First-principles data

Within MACE-MPA-0 (machine-learned potential), TaMo2W3 in P4/mmm is found to have an elastic stiffness constant C44 of 113.3 GPa, a Voigt-Reuss-Hill Poisson ratio ν_VRH of 0.330, an isotropic aggregate VP of 5.726 km/s, a shear sound speed (polycrystalline) of 2.883 km/s and a Debye temperature (elastic) of 380.2 K. LaRu2Sb2 in I4/mmm was studied in PET-OMat-S (machine-learned potential), where its elastic stiffness constant C44 equals 38.70 GPa, its Voigt-Reuss-Hill Poisson ratio ν_VRH equals 0.310, its isotropic aggregate VP equals 4.260 km/s, its shear sound speed (polycrystalline) equals 2.237 km/s and its Debye temperature (elastic) equals 264.7 K. Within DFT (PBEsol), TaW7 in P4/mmm is found to have an elastic stiffness constant C44 of 141.0 GPa, a Voigt-Reuss-Hill Poisson ratio ν_VRH of 0.293, an isotropic aggregate VP of 5.142 km/s, a shear sound speed (polycrystalline) of 2.781 km/s and a Debye temperature (elastic) of 367.7 K. rhombohedral Al4BAs5 in R3m, rhombohedral was studied in GFN1-xTB (tight binding), where its elastic stiffness constant C44 equals 21.74 GPa, its Voigt-Reuss-Hill Poisson ratio ν_VRH equals 0.346, its estimated Vickers hardness (empirical correlation) equals 4.119 GPa, its isotropic aggregate VP equals 5.316 km/s, its shear sound speed (polycrystalline) equals 2.579 km/s and its Debye temperature (elastic) equals 318.0 K.